With SevenNet-l3i5 (machine-learned potential), we obtain for chalcopyrite MgSiP$_{2}$ a lowest optical phonon at the zone centre (negative if imaginary) of 120.7 cm⁻¹.